{"formula": "Ba₃Rh", "sg": "Cmcm", "case": "(110) face, 12.2 Å slab", "xc": "HSE06", "remark": "doubtful: it includes the strain energy of another functional's geometry", "surface energy per unit area [J/m2]": 0.44}
{"formula": "PbTe₂", "sg": "Pa3̄", "case": "(001) face, 3.8 Å slab", "xc": "PBEsol", "surface energy per unit area [J/m2]": 0.31}
{"formula": "La₃Pt₃P₂", "sg": "Cmcm", "case": "(110) face, 7.8 Å slab", "xc": "PBEsol", "surface energy per unit area [J/m2]": 1.42}
{"formula": "GaO", "sg": "Immm", "case": "(010) face, 9.9 Å slab", "xc": "r2SCAN+D3(BJ)", "surface energy per unit area [J/m2]": 0.75}